DFT results

When La2Pd3As in Fmmm is calculated with r²SCAN, the 400–700 nm absorption cross section per volume of a sphere in water in the small-particle limit is 16 μm²/μm³ and the 700–1350 nm absorption cross section per volume of a sphere in water in the small-particle limit is 5.7 μm²/μm³.
When Zr2Ti in Cmcm is calculated with r²SCAN, the 400–700 nm absorption cross section per volume of a sphere in water in the small-particle limit is 12 μm²/μm³ and the 700–1350 nm absorption cross section per volume of a sphere in water in the small-particle limit is 3.8 μm²/μm³.
We ran r2SCAN+rVV10 on La4SbP2Se in P2/m and found that its 400–700 nm absorption cross section per volume of a sphere in water in the small-particle limit is 10 μm²/μm³ and its 700–1350 nm absorption cross section per volume of a sphere in water in the small-particle limit is 5.1 μm²/μm³.
We ran r²SCAN on ScAuZnGa in F-43m and found that its 400–700 nm absorption cross section per volume of a sphere in water in the small-particle limit is 16 μm²/μm³ and its 700–1350 nm absorption cross section per volume of a sphere in water in the small-particle limit is 3.7 μm²/μm³.
When MgZr3Ni8 in R3m is calculated with r²SCAN, the 400–700 nm absorption cross section per volume of a sphere in water in the small-particle limit is 14 μm²/μm³ and the 700–1350 nm absorption cross section per volume of a sphere in water in the small-particle limit is 3.3 μm²/μm³.
We ran r²SCAN on SrIrGa in C2/m and found that its 400–700 nm absorption cross section per volume of a sphere in water in the small-particle limit is 16 μm²/μm³ and its 700–1350 nm absorption cross section per volume of a sphere in water in the small-particle limit is 8.5 μm²/μm³.
When Pd2Pt2Cu in R-3m is calculated with r²SCAN, the 400–700 nm absorption cross section per volume of a sphere in water in the small-particle limit is 16 μm²/μm³ and the 700–1350 nm absorption cross section per volume of a sphere in water in the small-particle limit is 2.8 μm²/μm³.
We ran r2SCAN+rVV10 on AgBiGeTe3 in Imm2 and found that its 400–700 nm absorption cross section per volume of a sphere in water in the small-particle limit is 7.9 μm²/μm³ and its 700–1350 nm absorption cross section per volume of a sphere in water in the small-particle limit is 1.5 μm²/μm³.
We ran r²SCAN on NbAu3 in P4/mmm and found that its 400–700 nm absorption cross section per volume of a sphere in water in the small-particle limit is 18 μm²/μm³ and its 700–1350 nm absorption cross section per volume of a sphere in water in the small-particle limit is 4.2 μm²/μm³.
We ran r²SCAN on ScHf3Zr2N6 in C2/m and found that its 400–700 nm absorption cross section per volume of a sphere in water in the small-particle limit is 62 μm²/μm³ and its 700–1350 nm absorption cross section per volume of a sphere in water in the small-particle limit is 1.3 μm²/μm³.
When Sc6Pt5 in Immm is calculated with r²SCAN, the 400–700 nm absorption cross section per volume of a sphere in water in the small-particle limit is 28 μm²/μm³ and the 700–1350 nm absorption cross section per volume of a sphere in water in the small-particle limit is 5.4 μm²/μm³.
When ReIr3 in P6_3/mmc is calculated with r²SCAN, the 400–700 nm absorption cross section per volume of a sphere in water in the small-particle limit is 6.9 μm²/μm³ and the 700–1350 nm absorption cross section per volume of a sphere in water in the small-particle limit is 4.0 μm²/μm³.
We ran r²SCAN on VNi9Al2 in P4/mmm and found that its 400–700 nm absorption cross section per volume of a sphere in water in the small-particle limit is 12 μm²/μm³ and its 700–1350 nm absorption cross section per volume of a sphere in water in the small-particle limit is 2.3 μm²/μm³.
We ran r²SCAN on Pd2Cu3Ag in P4/mmm and found that its 400–700 nm absorption cross section per volume of a sphere in water in the small-particle limit is 22 μm²/μm³ and its 700–1350 nm absorption cross section per volume of a sphere in water in the small-particle limit is 4.2 μm²/μm³.
We ran r²SCAN on Sc3Ir7B2 in Cmmm and found that its 400–700 nm absorption cross section per volume of a sphere in water in the small-particle limit is 9.6 μm²/μm³ and its 700–1350 nm absorption cross section per volume of a sphere in water in the small-particle limit is 3.5 μm²/μm³.
We ran r²SCAN on Ta3BC2 in I4/mmm and found that its 400–700 nm absorption cross section per volume of a sphere in water in the small-particle limit is 14 μm²/μm³ and its 700–1350 nm absorption cross section per volume of a sphere in water in the small-particle limit is 10 μm²/μm³.
We ran r²SCAN on CrP in P6_3/mmc and found that its 400–700 nm absorption cross section per volume of a sphere in water in the small-particle limit is 12 μm²/μm³ and its 700–1350 nm absorption cross section per volume of a sphere in water in the small-particle limit is 5.9 μm²/μm³.
When Ca5ScMg6 in Immm is calculated with r²SCAN, the 400–700 nm absorption cross section per volume of a sphere in water in the small-particle limit is 32 μm²/μm³ and the 700–1350 nm absorption cross section per volume of a sphere in water in the small-particle limit is 7.6 μm²/μm³.
We ran r2SCAN+rVV10 on VS2 in R-3m and found that its 400–700 nm absorption cross section per volume of a sphere in water in the small-particle limit is 16 μm²/μm³ and its 700–1350 nm absorption cross section per volume of a sphere in water in the small-particle limit is 5.3 μm²/μm³.
We ran r²SCAN on Hf4InGaC2 in P-6m2 and found that its 400–700 nm absorption cross section per volume of a sphere in water in the small-particle limit is 15 μm²/μm³ and its 700–1350 nm absorption cross section per volume of a sphere in water in the small-particle limit is 5.7 μm²/μm³.
When NaPd5As2 in Immm is calculated with r²SCAN, the 400–700 nm absorption cross section per volume of a sphere in water in the small-particle limit is 22 μm²/μm³ and the 700–1350 nm absorption cross section per volume of a sphere in water in the small-particle limit is 6.3 μm²/μm³.
When As2Se in P-3m1 is calculated with r2SCAN+rVV10, the 400–700 nm absorption cross section per volume of a sphere in water in the small-particle limit is 6.7 μm²/μm³ and the 700–1350 nm absorption cross section per volume of a sphere in water in the small-particle limit is 2.0 μm²/μm³.
We ran r²SCAN on YRh7 in Fm-3m and found that its 400–700 nm absorption cross section per volume of a sphere in water in the small-particle limit is 10 μm²/μm³ and its 700–1350 nm absorption cross section per volume of a sphere in water in the small-particle limit is 1.8 μm²/μm³.
When B2 HoHg is calculated with r²SCAN, the 400–700 nm absorption cross section per volume of a sphere in water in the small-particle limit is 16 μm²/μm³ and the 700–1350 nm absorption cross section per volume of a sphere in water in the small-particle limit is 7.5 μm²/μm³.
We ran r²SCAN on Ti4WIr5 in P4/mmm and found that its 400–700 nm absorption cross section per volume of a sphere in water in the small-particle limit is 7.4 μm²/μm³ and its 700–1350 nm absorption cross section per volume of a sphere in water in the small-particle limit is 5.9 μm²/μm³.
We ran r²SCAN on Ce2NbReN6 in P2_1/c and found that its 400–700 nm absorption cross section per volume of a sphere in water in the small-particle limit is 14 μm²/μm³ and its 700–1350 nm absorption cross section per volume of a sphere in water in the small-particle limit is 7.2 μm²/μm³.
When BaPb2As2 in R-3m is calculated with r2SCAN+rVV10, the 400–700 nm absorption cross section per volume of a sphere in water in the small-particle limit is 5.8 μm²/μm³ and the 700–1350 nm absorption cross section per volume of a sphere in water in the small-particle limit is 1.4 μm²/μm³.
When BaPdGa3 in I4mm is calculated with r²SCAN, the 400–700 nm absorption cross section per volume of a sphere in water in the small-particle limit is 24 μm²/μm³ and the 700–1350 nm absorption cross section per volume of a sphere in water in the small-particle limit is 3.3 μm²/μm³.
We ran r²SCAN on La4Sc in I4/mmm and found that its 400–700 nm absorption cross section per volume of a sphere in water in the small-particle limit is 15 μm²/μm³ and its 700–1350 nm absorption cross section per volume of a sphere in water in the small-particle limit is 3.5 μm²/μm³.
We ran r²SCAN on BaAu2SnGe in P4/nmm and found that its 400–700 nm absorption cross section per volume of a sphere in water in the small-particle limit is 22 μm²/μm³ and its 700–1350 nm absorption cross section per volume of a sphere in water in the small-particle limit is 6.3 μm²/μm³.
We ran r²SCAN on CaSc2Pd2 in P4/mbm and found that its 400–700 nm absorption cross section per volume of a sphere in water in the small-particle limit is 26 μm²/μm³ and its 700–1350 nm absorption cross section per volume of a sphere in water in the small-particle limit is 7.4 μm²/μm³.
When Mn2Fe3 in P4/mmm is calculated with r²SCAN, the 400–700 nm absorption cross section per volume of a sphere in water in the small-particle limit is 14 μm²/μm³ and the 700–1350 nm absorption cross section per volume of a sphere in water in the small-particle limit is 3.9 μm²/μm³.